DFT results

Q: What does LDA give for a Ba-on-Sc substitution (Ba_{Sc}) in AlO3Sc perovskite (site fraction 1/8)?
A: The net spin moment of the cell is 0.991 μB and the largest spin moment on one atom is 0.194 μB.

Task: estimate the PBEsol+SOC result for a neutral vanadium monovacancy (v_{V}) in NbO5V [P4/nmm, no. 129] (calculated in a cell of 28 atoms).
Answer: net spin moment of the cell 4.999 μB, largest spin moment on one atom 0.904 μB and largest orbital moment on one atom, in size 0.003 μB

Task: estimate the MS1 result for Sb substituting for Sn (next to 6 S) in Sn3PtS7Se [Cm] (1 in 6) (remark: doubtful: the moment doesn't fit the electron count, so bands are partly filled on this k-mesh).
Answer: net spin moment of the cell 0.560 μB and largest spin moment on one atom 0.081 μB

Task: estimate the TASK result for Pd substituting for Cd in wurtzite CdSe [P63mc] (1 in 18).
Answer: net spin moment of the cell 2 μB and largest spin moment on one atom 0.935 μB

Q: What does LDA give for a Pb-on-Ag substitution (Pb_{Ag}) in AgBrO2Sr2 [R-3m, no. 166] (site fraction 1/4) (remark: doubtful: the moment doesn't fit the electron count, so bands are partly filled on this k-mesh)?
A: The net spin moment of the cell is 0.670 μB and the largest spin moment on one atom is 0.206 μB.

Task: estimate the LDA result for a neutral Ca monovacancy (V_{Ca}) in CaPd3S4 [Pm-3n, no. 223] (calculated in a cell of 32 atoms) (remark: doubtful: the moment doesn't fit the electron count, so bands are partly filled on this k-mesh).
Answer: net spin moment of the cell 1.316 μB and largest spin moment on one atom 0.052 μB

Q: What does N12 give for a neutral Ge monovacancy (V_{Ge}) (site 1 of 2) in Ge2HfO8Si [Pm, no. 6] (calculated in a cell of 48 atoms) (remark: doubtful: the moment doesn't fit the electron count, so bands are partly filled on this k-mesh)?
A: The net spin moment of the cell is 3.889 μB and the largest spin moment on one atom is 0.619 μB.

Q: What does r2SCAN+D3(BJ) give for a N-on-S substitution (N_{S}) (site 2 of 2) in Al2BrClS2 [Cm, no. 8] (site fraction 1/12)?
A: The net spin moment of the cell is 1 μB and the largest spin moment on one atom is 0.606 μB.

Task: estimate the r²SCAN result for a Ga-on-Sn substitution (Ga_{Sn}) in a sheet of SeSn (site fraction 1/18) (remark: doubtful).
Answer: net spin moment of the cell 1 μB

Q: What does r²SCAN give for a neutral Ga monovacancy (V_{Ga}) (5-fold site) in Ga2Mg3O6 [R3m, no. 160] (calculated in a cell of 33 atoms)?
A: The net spin moment of the cell is 3 μB and the largest spin moment on one atom is 0.672 μB.

Task: estimate the PBEsol+D3 result for Pb substituting for Al in SrAl2P2 [P63/mmc] (1 in 12) (remark: doubtful).
Answer: net spin moment of the cell 0.256 μB and largest spin moment on one atom 0.044 μB

Task: estimate the r²SCAN result for Hf substituting for Zr in AgFeZr2F11 [C2/m] (1 in 4).
Answer: net spin moment of the cell 8 μB and largest spin moment on one atom 3.580 μB

Q: What does r2SCAN+rVV10 give for a neutral Fe monovacancy (V_{Fe}) in FeGeK2Te4 [I-42m, no. 121] (calculated in a cell of 32 atoms)?
A: The net spin moment of the cell is 14 μB and the largest spin moment on one atom is 3.688 μB.

Task: estimate the r²SCAN result for an As-on-O substitution (As_{O}) (3-fold site) in HfNb3O6 [R-3, no. 148] (site fraction 1/24).
Answer: net spin moment of the cell 1 μB and largest spin moment on one atom 0.212 μB

Q: What does DD-RSH-CAM give for a Te-on-I substitution (Te_{I}) in Br3Cu2HgI [P1, no. 1] (site fraction 1/5)?
A: The net spin moment of the cell is 1 μB and the largest spin moment on one atom is 0.290 μB.

Task: estimate the GGA-PBEsol result for a neutral Cs vacancy in Cs2SrCdCl6 [Fm-3m] (30-atom cell) (remark: doubtful).
Answer: net spin moment of the cell 0.127 μB and largest spin moment on one atom 0.008 μB